Calculated properties

Crystal  Symmetry  Case  Method  Remark  Equilibrium vacancy-mechanism diffusion activation energy Q, measured from its lowest-energy site [eV]
zirconium  #194  dissolved Fe  optB86b-vdW on r2SCAN geometries  the same calculation in r2SCAN missed its lab check on differences between solutes  2.96
osmium  #194  dissolved La  r²SCAN  this method missed its lab check on differences between solutes; may not be converged with the cell's size; this route is in doubt  4.63